Calculated properties

PBE predicts that the (100) facet of ordered Sn<sub>0.5</sub>Si<sub>0.5</sub>O<sub>2</sub> (I-4, No. 82) (film 10.5 angstroms in thickness) has an E<sub>vac</sub> − E<sub>VBM</sub> of 8.0 eV.
LDA predicts that the (111) surface of Mg3Cd (Pm-3m) (10.0 Å film) has a density of electronic states g(E) within roughly 0.2 eV on either side of the Fermi level of 0.462 states/eV per atom.
r2SCAN predicts that Ga<sub>2</sub>GeSiO<sub>7</sub> (Cm, No. 8) has an average electron effective mass of 0.35 m0.
EAM (force field) predicts that the (110) facet of Fe<sub>2</sub>CoNi (Pmmm, No. 47) (film 8.1 angstroms in thickness) has a surface formation energy of 1.6 J/m^2.